First-principles data

the reaction H2* → 2 H* on Rh(211) precovered with 2.2 acac per nm², 1.78 nm² cell, acac: acetylacetonate
functional: harmonic transition-state theory on rev-vdW-DF2
remark: this method missed its lab check on clean surfaces' barriers; it may split as it lands
log10 of the forward rate constant in s⁻¹ at 200 °C: 13.0
log10 of the forward rate constant in s⁻¹ at 300 °C: 13.1
log10 of the forward rate constant in s⁻¹ at 400 °C: 13.1